First-principles data

According to r²SCAN, In5GaAs3Sb3 in Pmm2 has a ΔHf of -0.3 eV per atom. According to MACE-MPA-0 (machine-learned potential), cubic Cu3CoW4Nb4Ti4 in P-43m has a ΔHf of 0.0 eV per atom. According to r2SCAN-L, tetragonal Cd2Sn2PbTe5 in I4mm (remark: doubtful: it includes the strain energy of another functional's geometry) has a ΔHf of -0.4 eV per atom. According to LDA, HfTiFe3As2 in R3m (remark: doubtful: it includes the strain energy of another functional's geometry) has a ΔHf of -0.7 eV per atom.